Crystal; Space group; Case; Theory; Remark; Result
modified-fluorite ruthenia; -; Ag_{Ru} center, 1 of 8 replaced; PET-OMAD-S (machine-learned potential); -; substitution energy E_sub 2.83 eV
Ta2GeO6; Cc; Se_{O} center (site 4 of 6), 1 of 24 replaced; DFT-PBEsol; -; substitution energy E_sub 6.03 eV
TiPtO4; I41md; (110) surface, 13.8 Å film; DFT-PBEsol; -; surface formation energy 1.49 J/m²
hexagonal tungsten silicide; P6_222; Li_{W} center, 1 of 9 replaced; BLYP; doubtful: it includes the strain energy of another functional's geometry; substitution energy E_sub 0.32 eV
Al3Ag5; C2/m; V_{Ag} (q = 0) center (site 3 of 3), 24-site supercell, μ_Ag at the Ag-rich limit; DFT-HSE06; doubtful: it includes the strain energy of another functional's geometry; defect formation enthalpy ΔHf 0.65 eV
(110) α-zirconium monosilicide surface; Pnma; 8.3 Å thick layer; DFT-PBEsol; -; work function 3.98 eV
TaNi2Te3; P21/m; sheet, 1 layer; rVV10; -; D(E) averaged from about 0.2 eV below to about 0.2 eV above EF 0.464 states/eV per atom
Ba2TiO4; P21/c; -; DFT (LDA); -; "theoretical largest spacing between adjacent energy levels near the Fermi level 4.138 eV; theoretical energy gap between occupied and unoccupied states 4.138 eV"